DFT results

Crystal, Space group, Functional, ΔEf [eV per atom]
Mg3NbSbO8, R3m, SevenNet-l3i5 (machine-learned potential), -2.25
CdZn4O5, R3m, PBEsol, -1.35